{"compound": "rhombohedral GaF3", "system": "gap: HSE06, wavelength: 589, thickness: 500", "method": "r2SCAN with independent particles and HSE06's gap, at long wavelengths", "n(0) (IPA)": 1.46, "static birefringence Δn (IPA)": 0.001, "measured": "refractive index 1.457 (at 589 nm)"}
{"compound": "NaCu2S2", "space_group": "P42/m", "method": "r2SCAN+rVV10", "width of the transparency window above the lowest plasmon [eV]": 0.00, "bandwidth of hyperbolic dispersion [eV]": 0.54, "chroma": 9, "CIE L*": 52, "CIELAB a*": 9, "b*": 0.00}